BaLaIn₂ (Cmmm, orthorhombic) was studied in isotropic Eliashberg theory in PBEsol, where its superconducting temperature by isotropic Eliashberg theory equals 1.2 K.
Within isotropic Eliashberg theory in PBEsol, Ir4GaGe3 (Pm) is found to have a superconducting temperature by isotropic Eliashberg theory of 1.4 K.
Within isotropic Eliashberg theory in PBEsol, CoTe₂ (cobalt ditelluride) (Pnnm, orthorhombic) is found to have a superconducting temperature by isotropic Eliashberg theory of 0.2 K.
rock-salt LaTe (Fm-3m) was studied in isotropic Eliashberg theory in PBEsol, where its superconducting temperature by isotropic Eliashberg theory equals 0.2 K. Measurements on it find a superconducting temperature of 1.48 K (NaCl type).